Within PBEsol, the Br_O defect (site 3 of 3) in MgSeO₄ [Pnma] (1 in 32) (remark: doubtful) is found to have a computed largest spacing between adjacent energy levels near the Fermi level of 1.111 eV.
Within HSE12s, the (100) surface of CsK2Au2 [Cmc21] (7.7 Å film) is found to have a N(E) within ~0.2 eV of E_F of 0.539 states/eV per atom.
Within PBEsol, AuSbS2 [P-1] is found to have a computed largest spacing between adjacent energy levels near the Fermi level of 1.044 eV and a computed energy gap between occupied and unoccupied states of 1.044 eV.
The Hg_Ga defect in AlGaB₂As₄ [Amm2] (1 in 4) was studied in r2SCAN, where its cell parameter a equals 3.635 angstrom, its unit-cell parameter b equals 7.302 angstrom, its unit-cell parameter c equals 10.99 angstrom, its mean dopant–neighbour distance over the 4 closest atoms equals 2.541 angstrom and its per-atom volume change ΔV/V_0 equals 0.986 %.
Within LDA, Ba substituting for Rb (site 2 of 2) in CsRb4I5 [R-3m] (1 in 12) (remark: doubtful: it includes the strain energy of another functional's geometry) is found to have a substitution energy E_sub of 0.93 eV.
The neutral Pb_Se defect (site 4 of 4) in Pb₂MgSe₃ [P-3m1] (48-atom cell) was studied in PBEsol+SOC (remark: doubtful), where its net spin magnetic moment per cell equals 0.179 μB and its maximum site-projected spin moment equals 0.032 μB.
Within rVV10, a 2D form of GaTe [R-3m] (1 layer) is found to have a cleavage energy E_cl of 0.32 J m-2.
The (101) face of ZnAgY₄ [P4/mmm] (10.2 Å film) was studied in LDA (VWN) (remark: doubtful: it includes the strain energy of another functional's geometry), where its surface energy γ equals 1.38 J m-2.
Within optPBE-vdW, the (010) face of RhNb [P2₁/m] (9.1 Å film) is found to have a N(E) within ~0.2 eV of E_F of 1.105 states/eV per atom.
Within PBEsol, the neutral V_Ga defect (site 2 of 2) in AlGa₂Sb₃ [P6₃mc] (36-atom cell, from the pure elements) (remark: doubtful) is found to have a defect formation enthalpy ΔH_f of 1.98 eV.
Within r2SCAN, AgGeAsO5 [C2/c] is found to have a computed largest spacing between adjacent energy levels near the Fermi level of 1.080 eV and a computed energy gap between occupied and unoccupied states of 1.080 eV.
Within HSE12, the (001) face of PbLa [I4₁/amd] (22.1 Å film) is found to have a computed energy gap of 0.00 eV.